According to DFT-r2SCAN, orthorhombic calcium silver germanide (CaAgGe) (Imm2) has a real part of the dielectric function at 633 nm of 19 and an imaginary part of the dielectric constant at a wavelength of 633 nm of 17.

At the r2SCAN+rVV10 level, rhombohedral strontium yttrium magnesium selenide (Sr3Y3MgSe8) (R-3m) shows a real part of the dielectric function at 633 nm of 4.7 and an imaginary part of the dielectric constant at a wavelength of 633 nm of 0.24.

At the DFT-r2SCAN level, monoclinic Cu-Pt-Ga compound Cu2PtGa (P21/m) shows a real part of the dielectric function at 633 nm of -6.8 and an imaginary part of the dielectric constant at a wavelength of 633 nm of 17.

According to DFT-r2SCAN, ScCu2Ga (P63/mmc) has a real part of the dielectric function at 633 nm of 5.2 and an imaginary part of the dielectric constant at a wavelength of 633 nm of 12.

At the DFT-r2SCAN level, Y2W2Si2C (C2/m) shows a real part of the dielectric function at 633 nm of 5.7 and an imaginary part of the dielectric constant at a wavelength of 633 nm of 17.

According to r2SCAN+rVV10, Ag2TaSe4 (P-42m) has a real part of the dielectric function at 633 nm of 5.4 and an imaginary part of the dielectric constant at a wavelength of 633 nm of 1.0.

At the DFT-r2SCAN level, TiVB4 (Immm) shows a real part of the dielectric function at 633 nm of -0.06 and an imaginary part of the dielectric constant at a wavelength of 633 nm of 23.

At the DFT-r2SCAN level, orthorhombic scandium molybdenum aluminum carbide (Sc2Mo4Al3C3) (Cmcm) shows a real part of the dielectric function at 633 nm of 0.16 and an imaginary part of the dielectric constant at a wavelength of 633 nm of 19.